Computed values

Al (aluminium) (Fm-3m), under uniaxial strain perpendicular to (110), in-plane lattice parameters fixed
functional: r2SCAN
remark: past the first instability in r2SCAN
d(Al–Al) (most elongated Al–Al bond, tensile strain ε = 36%): 3.835 Å